First-principles data

Q: What does r²SCAN give for an O vacancy with added 2 H near the interface of SiO2 on the polar faces of GaN (1.4 Å into the amorphous SiO2 from interface 2, the N face, (000-1), of GaN against SiO2) (remark: one site in one model; includes a wider rearrangement of the stack; not checked against measurements)?
A: The binding energy (positive if bound) relative to 2 separate atoms of interstitial H 3.9 Å into the amorphous SiO2 (Fermi level at mid-gap of GaN) is -2.31 eV.